{"formula": "PtPdSe4", "sg": "P21/c", "case": "(010) surface, 11.8 Å film", "xc": "GGA-PBEsol", "surface energy [J/m2]": 0.64}
{"formula": "LiAgO", "sg": "P-42m", "case": "neutral Li vacancy, 24-atom cell", "xc": "GGA-PBEsol", "remark": "doubtful", "total spin magnetic moment of the cell [μ_B]": 0.364, "largest atomic spin magnetic moment [μ_B]": 0.049}